Task: estimate the r2SCAN+rVV10 result for Pt3MoSi5 (space group #156).
Answer: formation energy per atom -0.31 eV per atom